First-principles data

[optB88-vdW//rev-vdW-DF2] reaction Zr(N(CH3)2)3(Cp)* + H* → Zr(N(CH3)2)2(Cp)* + HN(CH3)2* on Si-terminated ZrSi2(021) (axes c < a < b) (remark: this method puts whole depositions too far uphill): reaction energy E_rxn, non-interacting separate adsorbates = -0.96 eV
[RPBE//rev-vdW-DF2] reaction Rh(MeCp)* → Rh* + (MeCp)* on Rh(100) (remark: this method puts whole depositions too far uphill; a ligand is bound by another atom than usual; an adsorbate's ring lies on the surface, and has nearly left its metal): reaction energy E_rxn, non-interacting separate adsorbates = -0.29 eV